Formula	Functional	Remark	Bond-breaking enthalpy at 298 K [kJ/mol]
the gas-phase reaction Cu(OH) → Cu + OH	CCSD(T)//PBE0-D3(BJ)	not checked against measurements; a large T1 diagnostic; the program warned about an electronic state	316.8
gas-phase reaction NiCl2(NH3) → NiCl2 + NH3	CCSD(T)//PBE0-D3(BJ)	the program warned about an electronic state	118.4